r2SCAN+D4 predicts that Ba2CN2Br2 (C2/m, #12) ((001)-plane biaxial strain: -0.5%) has an E(ε) − E(0) of 0.183 meV per atom and an average in-plane normal stress (+ tensile, − compressive) of -0.222 GPa.
optB88-vdW predicts that rock-salt BaO (Fm-3m, #225) has a V/N of 21.7 A^3/atom.
r2SCAN+D3(BJ) predicts that Rb2SeO2F4 (I4/m, #87) (at the lattice parameters of Rb2TeO2F4) (remark: doubtful) has a low-frequency dielectric constant of 5.6.
r2SCAN+rVV10 predicts that Al4SnSb2Te (I-42m, #121) (remark: doubtful: it includes the strain energy of another functional's geometry) has a formation enthalpy of -0.18 eV/atom.
DFT-HSE06 predicts that AuHg2GaTe4 (I-42m) has a formation enthalpy of -0.30 eV/atom.
DFT-HSE06 gives ScCu2Zn (Fm-3m, #225) (at the lattice parameters of ScAu2Zn) a N(E) within ~0.2 eV of EF of 0.564 states/eV per atom and a mean carrier speed at the Fermi energy of 5.790 10⁵ m/s.
DFT-PBEsol predicts that ordered Cd0.4Zn0.6Se0.2Te0.8 (R3m, #160) has a softest optical mode frequency at q = 0 (negative if unstable) of 24.82 cm-1, an orientation-averaged phonon thermal conductivity at 300 K of 5.357 W/(m K), a κ_lat ⊥ c at 300 K of 5.805 W/(m K) and an average κL at 300 K (isotopically pure) of 5.473 W/(m K).
DFT-r2SCAN predicts that Al4Ge (I4/m, #87) has a N(E) within ~0.2 eV of EF of 0.374 states/eV per atom.
r2SCAN+rVV10 gives K2CaMgAs2 (P-4m2, #115) a V/N of 29.4 A^3/atom.
DFT-PBEsol gives Ta2WVC4 (Amm2, #38) a formation enthalpy of -0.20 eV/atom.
r2SCAN+SOC gives BaLa3Al8 (P3m1, #156) a N(E) within ~0.4 eV of EF of 0.574 states/eV per atom.
MACE-MPA-0 (machine-learned potential) gives Hf2SiC (P63/mmc, #194) a bulk modulus B0 of 165 GPa.
DFT-PBEsol predicts that LuAgS2 (C2, #5) (remark: without LO-TO splitting) has an ω_max(Γ) of 297 cm-1.
LAK gives PbSi3Ge4 (R3m) (-0.75% biaxial strain in the (0001) plane) a N(E) within ~0.2 eV of EF of 0.116 states/eV per atom.
DFT-r2SCAN gives PtNi4 (I4/m, #87) (-4.5% strain along the [110] axis, no transverse cell relaxation) a net magnetization of 0.67 μ_B/atom.
PET-OMat-S (machine-learned potential) gives YPd3Al2 (P6/mmm, #191) (remark: without LO-TO splitting) an ω_max(Γ) of 344 cm-1.